First-principles data

Within r²SCAN+rVV10, a rutile-type SnO2(110) slab with 2.3 HF per nm² adsorbed on its originally bare surface (lateral cell area of 1.29 nm²) (remark: from a provisional projection; sensitive to the slab's thickness) is found to have a mean F-Sn ICOHP (added F bonded to 1 Sn) of -5.32 eV and a mean F-Sn bond order ICOBI (added F bonded to 1 Sn) of 0.50.